First-principles data

## gas-phase reaction SiF3(NHEt) → SiF3(NH2) + C2H4
transition-state theory on r2SCAN-D4//PBE0-D3(BJ) results
remark: not checked against measurements
log10[k∞(200 °C)/s⁻¹]: -18.6
log10[k∞(300 °C)/s⁻¹]: -13.0
log10[k∞(400 °C)/s⁻¹]: -9.0

## pristine (111) facet of Cu, ordered monolayer of the alkyne C8H6 (R-C≡CH → RCC* + ½ H2, R = phenyl), 5.21 molecules per square nanometre, with 2 in the computational cell
optB88-vdW on rev-vdW-DF2 geometries results
remark: not checked against measurements
reaction energy per molecule relative to the uncoated surface and gas-phase molecules (negative = favorable): -1.06 eV

## (3 NH₂ + 1 NH₃) per 4 top Al atoms on AlN(0001), reaction N-H* + MoO2Br2 → N-MoOBr2(OH)*, A = 1.00 nm² per cell
HSE06-D3(BJ)//r2SCAN+rVV10 results
remark: r2SCAN+rVV10 missed its lab check on barriers; a lower path may exist; a proton moves first, over the path's highest saddle; other bonds change too; the polar slab has an unscreened field
transition-state energy (relative to the separated reactants, after a proton's move): -0.95 eV

## ZrO2 in P42/nmc, H on O's site, with the pure elements as reservoirs
DFT-HSE06 results
remark: not checked against measurements
formation energy (EF = Eg/2): 2.26 eV
equilibrium charge state for a mid-gap Fermi level: 3 e
defect formation energy at the valence band maximum (q = +3): -6.34 eV
defect formation energy at the valence band maximum (q = +1): 0.37 eV
defect formation energy at the valence band maximum (q = -1): 10.60 eV

## InN in P63mc, C on In's site at the inversion domain boundary of the type IDB* on (10-10), charge +1
DFT-r2SCAN results
remark: not checked against measurements
segregation energy at the site closest to the fault plane (negative = bound): -0.229 eV

## diamond cubic Si in Fd-3m, Zn on Si's site next to interstitial C, charge -1, spin 1/2, about C2v symmetry, nucleus: Si with 1 Zn at 2.29 Å and 3 Si at 2.32 to 2.33 Å, 3.5 Å from the atom with the most spin, mean of 2 alike
DFT-HSE06 results
remark: a lower, rearranged state exists; the isotropic part lacks core polarization
A_iso(²⁹Si): -57.8 MHz
silicon-29 dipolar hyperfine coupling constant (A∥ − A_iso)/2: -4.33 MHz

## amorphous multicomponent oxide with In, Ga and Zn cations in a mole ratio of 4:2:3, In atom (bonded to 6 O; 2.72 Å from the defect) at an O vacancy holding one H (charge -1; as H on metal; the missing O was bonded to 1 In, 1 Ga and 2 Zn; nearest metals In at 1.4 Å, In at 2.1 Å, In at 2.1 Å, Zn at 3.0 Å and Ga at 3.4 Å)
LAK on r2SCAN geometries results
remark: such values missed their lab check, which had only other elements; a learned potential made the glass; metals trap two of the electrons, and in HSE06 such forms are almost never as stable as charge +1; the sign means little, as η is near 1
¹¹⁵In NMR quadrupolar coupling parameter C_Q: -139 MHz

## ionization equilibrium [Si(C₂H₄NO₂)(OH)₃] + H₂O ⇌ H⁺ + [Si(C₂H₄NO₂)(OH)₄]⁻ in water, ligand, in any protonation state: glycinate
ωB97M-V/SMD//B3LYP-D4 with 12 explicit outer waters plus a DLPNO-CCSD(T) correction found without them results
remark: the same calculation in ωB97M-V/SMD missed its lab check; the method's mean absolute error on like measurements is 1.9 log units
acid ionization constant (pK_a) at 25 °C: 9.2

## glassy In₂O₃, In atom (bonded to 5 O; 3.85 Å from the defect) at an O vacancy holding two H (charge +2; as one H on metal and a hydroxyl; the missing O was bonded to 4 In; nearest metals In at 2.0 Å, In at 2.3 Å, In at 2.4 Å, In at 3.0 Å and In at 3.7 Å)
LAK on r2SCAN geometries results
remark: such values missed their lab check, which had only other elements; a learned potential made the glass
¹¹⁵In NMR quadrupolar coupling parameter C_Q: -221 MHz

## bare Rh(111) surface with adsorbed ethanethiol, molecular adsorbate, areal density 1.01 nm⁻²
rev-vdW-DF2 results
remark: the same calculation in r2SCAN+rVV10 missed its lab check; at best metastable, as a reacted form is lower in r2SCAN+rVV10
adsorption energy (negative if bound): -1.57 eV

## amorphous HfSiO4, reaction Hf-O + NH3 → Hf-NH2 + H-O of one molecule with one Hf-O bond, at one 1.93 Å bond picked for a low transition state, with the attacked Hf bonded to 6 O, and the leaving O to 2 Hf at an angle of 144° to the bond
transition-state theory on r2SCAN+rVV10 results
remark: not checked against measurements; a learned potential made the glass; other bonds change too; may be several orders of magnitude too high; the search is unsure in glasses with a metal; the attacked bond doesn't fully break; no tunnelling or back reaction
log₁₀ k_eff (effective rate per bond in s⁻¹, equilibrium with 1 bar gas, 25 °C): 7.7

## amorphous Al₂O₃ with 7.2×10¹⁴ OH/cm², reaction EtI → I* + C2H5* (EtI = iodoethane), A = 1.11 nm² per cell
rev-vdW-DF2//r2SCAN+rVV10 results
remark: r2SCAN+rVV10 missed its lab check on barriers; one patch of a glass that a learned potential made; other bonds change too; the slab has a lower form
activation barrier relative to the adsorbed state: 1.33 eV
apparent barrier (transition state vs. separated reactants): 0.73 eV

## free-standing (011) slab of polar orthorhombic (Pca21) Hf₀.₅Zr₀.₅O₂ with 8 cation layers, polar axis along c, alternating Hf and Zr planes, 1 OH⁻ adsorbed on the positive surface and 1 H⁺ on the negative surface per 37 Å² cell
r2SCAN on r2SCAN+rVV10 geometries results
remark: not checked against measurements; sensitive to the arrangement of H
E_vac(P+ face) − E_vac(P− face): 1.26 eV

## bare, unpassivated (110) RuAl, C atom (bonded to 3 H and N; one of 4 alike) of intact adsorbed SiH2(NMe2)2, surface concentration Γ = 1.00 nm⁻²
r2SCAN ΔSCF on r2SCAN+rVV10 geometries results
remark: its lab check passed, but had no case like this; at best metastable, as a reacted form is lower
C 1s binding energy (referenced to the Fermi level, calibrated to one measured line): 285.12 eV

## an intermediate of the gas-phase ligand exchange Ta(CH3O)5 + BH3 → TaH(CH3O)4 + BH2OCH3, singlet, with both the old and the new bonds
ωB97X-D3(BJ) results
d(B–O) for the bond formed by the reaction: 1.53 Å
Mayer bond order of the B–O bond formed in the reaction: 0.67

## TeEt2 adsorbed on α-cristobalite SiO2(101) with 4.9 single silanols per nm², molecular adsorbate, areal density 0.61 nm⁻²
HSE06-D3//r2SCAN+rVV10 results
remark: the same calculation in r2SCAN+rVV10 missed its lab check
adsorption energy (negative if bound): -0.82 eV

## wurtzite-structure AlN with 16.7% of its cation sites occupied by Gd, (0001) thin film under +3% biaxial strain, one quasirandom Al₄₀Gd₈N₄₈ supercell
r2SCAN+rVV10 results
remark: this method missed its lab check
k_t²: 14.5 %

## a single Au adatom at an A step (with a square microfacet) of Co(0001)
transition-state theory on r2SCAN+rVV10 with RPBE's prefactor results
remark: this method missed its lab check on barriers
edge-diffusion jump rate per path along the base of the step at 25 °C: 2.5e+07 s⁻¹
edge-diffusion jump rate per path along the base of the step at 100 °C: 2.4e+08 s⁻¹
edge-diffusion jump rate per path along the base of the step at 250 °C: 3.1e+09 s⁻¹
edge-diffusion jump rate per path along the base of the step at 400 °C: 1.3e+10 s⁻¹

## gaseous SiF3(SMe), name: trifluoro(methanethiolato)silane
ωB97M-V//ωB97X-D3(BJ) results
remark: not checked against measurements; spin-contaminated
vertical detachment energy of the anion (weakly bound fragments): 4.34 eV

## HF on clean GaN(10-10), coverage 1.01 per nm², reacted: split into F (on Ga) and H (on N), 1 F-H bond opened
HSE06-D3//r2SCAN+rVV10 results
remark: not checked against measurements
reactive adsorption energy from the gas (negative if exothermic): -2.75 eV

## GaN (P63mc) with Si on 1.39% of the Ga sites (6.1×10²⁰ cm⁻³), periodic array of neutral dopants, at the undoped r2SCAN lattice, no spin-orbit coupling
TASK on r2SCAN geometries results
remark: the same calculation in HSE06 missed its lab check
computed bandgap shift of the undoped host with the same number of added electrons and a uniform compensating background: -0.024 eV
upward shift of the absorption onset energy (pristine host, same electron density, uniform neutralising background): 1.050 eV
conductivity effective mass of the undoped host with an equal electron concentration in jellium: 0.362 m0
unscreened plasma energy ħω_p of the undoped host at the same electron density in jellium: 1.53 eV

## CHCHO/Mo(111) adsorption system
r2SCAN+rVV10//rev-vdW-DF2 results
remark: the same calculation in rev-vdW-DF2 missed its lab check
energy of formation from CH₄(g), H₂O(g) and H₂(g): 1.13 eV

## porous organosilicate glass (SiCOH) with two methyl groups to three Si (modelled as Si27C18O45H54), one Ne atom, at one cell's lowest site, centred 2.82 Å from the nearest atom of the undisturbed glass, closest contact Ne to H 2.83 Å
rev-vdW-DF2 on r2SCAN+rVV10 geometries results
remark: not checked against measurements; the glass is a bond-switching model
incorporation energy E_inc (free-gas reference, negative means bound): -0.08 eV

## the gas-phase reaction PH2(NiPr2) → PH2 + NiPr2
PBE0-D3(BJ) results
remark: not checked against measurements
bond dissociation enthalpy at 298 K: 258.6 kJ/mol
reaction entropy change at 298 K, 1 bar: 178 J/(mol K)